Simulation summary

## CuAu-I-type GaAs<sub>0.5</sub>Sb<sub>0.5</sub>, -1.2% isotropic strain within the (001) plane
MACE-MPA-0 (machine-learned potential) results
E<sub>strained</sub> − E<sub>unstrained</sub>: 1.647 meV/atom
mean in-plane stress σ<sub>∥</sub> (positive = tensile): -0.825 GPa

## LiCaCu<sub>4</sub> (space group Cmmm), under biaxial strain of +1.5% in the (100) plane, other dimensions fixed
MACE-MPA-0 (machine-learned potential) results
E<sub>strained</sub> − E<sub>unstrained</sub>: 2.483 meV/atom
mean in-plane stress σ<sub>∥</sub> (positive = tensile): 1.594 GPa

## CdZnS2 (space group P3m1), -1.2% uniaxial strain along [0001]
Stillinger-Weber (force field) results
E<sub>strained</sub> − E<sub>unstrained</sub>: 1.140 meV/atom
uniaxial stress σ (positive in tension): -1.373 GPa

## YO (space group F-43m), -1% isotropic strain within the (110) plane
CHGNet 0.3.0 (machine-learned potential) results
E<sub>strained</sub> − E<sub>unstrained</sub>: 0.465 meV/atom
mean in-plane stress σ<sub>∥</sub> (positive = tensile): -0.512 GPa

## Rh5PtB6 (space group R32), +1% biaxial strain in the (0001) plane
MACE-MPA-0 (machine-learned potential) results
E<sub>strained</sub> − E<sub>unstrained</sub>: 2.059 meV/atom
mean in-plane stress σ<sub>∥</sub> (positive = tensile): 3.166 GPa

## ordered Cd<sub>0.25</sub>Zn<sub>0.75</sub>Te (space group Amm2), +0.8% uniaxial strain parallel to [001]
GGA-PBE results
E<sub>strained</sub> − E<sub>unstrained</sub>: 0.194 meV/atom
uniaxial stress σ (positive in tension): 0.284 GPa

## TiZrGe (space group Cmcm), +2.4% biaxial strain in the (001) plane, other dimensions held
r²SCAN+SOC results
remark: doubtful: it includes the strain energy of another functional's geometry
E<sub>strained</sub> − E<sub>unstrained</sub>: 0.670 meV/atom

## Sn5Ge7 (space group C2), +1.5% biaxial strain in the (010) plane
MACE-MPA-0 (machine-learned potential) results
E<sub>strained</sub> − E<sub>unstrained</sub>: 1.870 meV/atom
mean in-plane stress σ<sub>∥</sub> (positive = tensile): 0.773 GPa

## ordered Ga<sub>1.5</sub>Al<sub>0.5</sub>O<sub>3</sub> (space group Cm), -2.4% uniaxial strain parallel to [010]
PET-OMAD-S (machine-learned potential) results
E<sub>strained</sub> − E<sub>unstrained</sub>: 5.502 meV/atom
uniaxial stress σ (positive in tension): -7.166 GPa

## ordered Si<sub>0.5</sub>Ge<sub>2.5</sub>N<sub>4</sub> (space group Pm), +0.8% isotropic strain within the (001) plane
GGA-PBEsol results
E<sub>strained</sub> − E<sub>unstrained</sub>: 1.472 meV/atom
mean in-plane stress σ<sub>∥</sub> (positive = tensile): 2.812 GPa

## AgInW2O8 (space group P2/c), -1.6% biaxial strain in the (001) plane
GGA-PBEsol results
E<sub>strained</sub> − E<sub>unstrained</sub>: 4.077 meV/atom
mean in-plane stress σ<sub>∥</sub> (positive = tensile): -2.864 GPa

## Ga3AlAs4 (space group Pm), +1% biaxial strain in the (001) plane
GFN1-xTB (tight binding) results
E<sub>strained</sub> − E<sub>unstrained</sub>: 1.786 meV/atom
mean in-plane stress σ<sub>∥</sub> (positive = tensile): 1.137 GPa

## Cu2AuIn2 (space group P3m1), -2% biaxial strain in the (10-10) plane
PET-OMAD-S (machine-learned potential) results
E<sub>strained</sub> − E<sub>unstrained</sub>: 6.330 meV/atom
mean in-plane stress σ<sub>∥</sub> (positive = tensile): -2.893 GPa

## CaAgCoAs<sub>2</sub> (space group I-4m2), -0.75% isotropic strain within the (110) plane
PET-OMat-S (machine-learned potential) results
remark: not the ground state
E<sub>strained</sub> − E<sub>unstrained</sub>: 0.564 meV/atom
mean in-plane stress σ<sub>∥</sub> (positive = tensile): -0.620 GPa

## Ti<sub>2</sub>NbVO<sub>8</sub> (space group Pmmm), -1% isotropic strain within the (001) plane
PET-OMat-S (machine-learned potential) results
E<sub>strained</sub> − E<sub>unstrained</sub>: 3.796 meV/atom
mean in-plane stress σ<sub>∥</sub> (positive = tensile): -5.584 GPa

## ordered Sn<sub>0.5</sub>Ge<sub>0.5</sub> (space group R-3m), -1.5% isotropic strain within the (0001) plane
GGA-PBEsol results
E<sub>strained</sub> − E<sub>unstrained</sub>: 4.763 meV/atom
mean in-plane stress σ<sub>∥</sub> (positive = tensile): -1.691 GPa

## ordered Ge<sub>0.9</sub>Si<sub>0.1</sub> (space group I-4m2), strained +0.75% in shear between [100] and [001]
GGA-PBEsol results
E<sub>strained</sub> − E<sub>unstrained</sub>: 0.244 meV/atom
shear stress component: 0.465 GPa

## antiperovskite Fe<sub>3</sub>PdN, +2.4% isotropic strain within the (001) plane
GGA-PBE results
remark: doubtful
E<sub>strained</sub> − E<sub>unstrained</sub>: 12.93 meV/atom

## tetragonal PbTiO<sub>3</sub>, under uniaxial strain of +1.6% in the [001] direction, other dimensions fixed
PW91 results
E<sub>strained</sub> − E<sub>unstrained</sub>: 0.442 meV/atom
uniaxial stress σ (positive in tension): 0.732 GPa

## GeSi3 (space group Pmn21), +3% biaxial strain in the (010) plane, other dimensions held
SevenNet-l3i5 (machine-learned potential) results
E<sub>strained</sub> − E<sub>unstrained</sub>: 22.03 meV/atom
mean in-plane stress σ<sub>∥</sub> (positive = tensile): 5.167 GPa

## Zr<sub>3</sub>Ti<sub>4</sub>N<sub>7</sub> (space group C2/m), -1.6% uniaxial strain parallel to [001]
PET-OMAD-S (machine-learned potential) results
E<sub>strained</sub> − E<sub>unstrained</sub>: 3.306 meV/atom
uniaxial stress σ (positive in tension): -6.429 GPa

## ZrSnSe<sub>4</sub> (space group C2/m), +1% uniaxial strain parallel to [001]
r²SCAN+D3(BJ) results
E<sub>strained</sub> − E<sub>unstrained</sub>: 0.625 meV/atom
uniaxial stress σ (positive in tension): 0.785 GPa

## Cu<sub>2</sub>ZnSnSSe<sub>3</sub> (space group Cm), under biaxial strain of +3% in the (001) plane, other dimensions fixed
PBEsol+D3(BJ) results
E<sub>strained</sub> − E<sub>unstrained</sub>: 17.52 meV/atom
mean in-plane stress σ<sub>∥</sub> (positive = tensile): 4.221 GPa

## GeSi<sub>2</sub> (space group Cm), +1.6% uniaxial strain parallel to [010]
GGA-PBE results
E<sub>strained</sub> − E<sub>unstrained</sub>: 2.280 meV/atom
uniaxial stress σ (positive in tension): 1.972 GPa

## KCuNbN<sub>2</sub> (space group P-4m2), -0.8% isotropic strain within the (100) plane
PET-MAD-S 1.6 (machine-learned potential) results
E<sub>strained</sub> − E<sub>unstrained</sub>: 0.701 meV/atom
mean in-plane stress σ<sub>∥</sub> (positive = tensile): -0.782 GPa

## InAl<sub>2</sub>As<sub>3</sub> (space group P3m1), under biaxial strain of -3% in the (0001) plane, other dimensions fixed
GGA-PBEsol results
E<sub>strained</sub> − E<sub>unstrained</sub>: 24.47 meV/atom
mean in-plane stress σ<sub>∥</sub> (positive = tensile): -5.547 GPa

## GeSb<sub>2</sub>SeTe<sub>3</sub>, two-dimensional crystal, ε<sub>yy</sub> = +3.6%, other strain components zero, y in-plane and ⊥ shortest lattice vector
GGA-PBEsol results
E<sub>strained</sub> − E<sub>unstrained</sub>: 7.433 meV/atom
uniaxial membrane stress (negative in compression): 2.950 N/m

## monoclinic Ag<sub>2</sub>CO<sub>3</sub>, -0.8% uniaxial strain parallel to [010]
GGA-PBEsol results
E<sub>strained</sub> − E<sub>unstrained</sub>: 0.253 meV/atom
uniaxial stress σ (positive in tension): -0.756 GPa

## orthorhombic PdSn, under biaxial strain of +2% in the (100) plane, other dimensions fixed
r²SCAN results
remark: doubtful
E<sub>strained</sub> − E<sub>unstrained</sub>: 10.02 meV/atom

## ordered In<sub>0.5</sub>Ga<sub>0.5</sub>As (space group P3m1), +1.5% isotropic strain within the (11-20) plane
LDA results
E<sub>strained</sub> − E<sub>unstrained</sub>: 4.402 meV/atom
mean in-plane stress σ<sub>∥</sub> (positive = tensile): 1.913 GPa

## BiSbSe<sub>3</sub> (space group Cc), -1% isotropic strain within the (100) plane
PET-OMAD-S (machine-learned potential) results
remark: doubtful: it relaxed to a cell whose proportions differ from the given one's by over 8%
E<sub>strained</sub> − E<sub>unstrained</sub>: 0.978 meV/atom
mean in-plane stress σ<sub>∥</sub> (positive = tensile): -0.602 GPa

## Mo<sub>3</sub>Ru<sub>3</sub>Al<sub>5</sub> (space group Cm), -1.2% isotropic strain within the (001) plane
PET-OMat-S (machine-learned potential) results
E<sub>strained</sub> − E<sub>unstrained</sub>: 3.136 meV/atom
mean in-plane stress σ<sub>∥</sub> (positive = tensile): -2.833 GPa